Simulation summary

Compound, Symmetry, Functional, Result
Ba2PdPt3Al4, "P-4m2, no. 115", r²SCAN, field gradient Vzz (Ba) 1.52 ×10²¹ V/m²; field gradient's asymmetry (Ba) 0.79; quadrupole coupling size (Ba) 8.65 MHz; highest NQR line (Ba) 4.75 MHz; field gradient Vzz (Pd) 12.5 ×10²¹ V/m²; field gradient's asymmetry (Pd) 0.00
PbInNpCl6, "P-31c, no. 163", r2SCAN+U, field gradient Vzz (Pb) 3.85 ×10²¹ V/m²; field gradient's asymmetry (Pb) 0.00; field gradient Vzz (In) 0.62 ×10²¹ V/m²; field gradient's asymmetry (In) 0.00; quadrupole coupling size (In) 11.5 MHz; highest NQR line (In) 1.92 MHz
CuGa2O4, "I41/amd, no. 141", r2SCAN+U, field gradient Vzz (Cu) -25.5 ×10²¹ V/m²; field gradient's asymmetry (Cu) 0.00; quadrupole coupling size (Cu) 136 MHz; highest NQR line (Cu) 67.8 MHz; field gradient Vzz (Ga) 2.32 ×10²¹ V/m²; field gradient's asymmetry (Ga) 0.71
Zr5Ga2Sn, I4/mcm, r²SCAN, field gradient Vzz (Ga) 4.21 ×10²¹ V/m²; field gradient's asymmetry (Ga) 0.79; quadrupole coupling size (Ga) 17.4 MHz; highest NQR line (Ga) 9.58 MHz; field gradient Vzz (Sn) 3.12 ×10²¹ V/m²; field gradient's asymmetry (Sn) 0.00
La3CuZn2, "P4/mmm, no. 123", r²SCAN, field gradient Vzz (Cu) -0.47 ×10²¹ V/m²; field gradient's asymmetry (Cu) 0.00; quadrupole coupling size (Cu) 2.53 MHz; highest NQR line (Cu) 1.26 MHz; field gradient Vzz (Zn) 0.33 ×10²¹ V/m²; field gradient's asymmetry (Zn) 0.00
ErPtAl, Pnma, r²SCAN, field gradient Vzz (Al) -1.20 ×10²¹ V/m²; field gradient's asymmetry (Al) 0.73; quadrupole coupling size (Al) 4.24 MHz; highest NQR line (Al) 1.17 MHz
Sc3OsC4, "Immm, no. 71", r²SCAN, field gradient Vzz (C) 2.23 ×10²¹ V/m²; field gradient's asymmetry (C) 0.58
Ce2Ni3CuSi4, "P-4m2, no. 115", r²SCAN, field gradient Vzz (Cu) -0.87 ×10²¹ V/m²; field gradient's asymmetry (Cu) 0.08; quadrupole coupling size (Cu) 4.61 MHz; highest NQR line (Cu) 2.31 MHz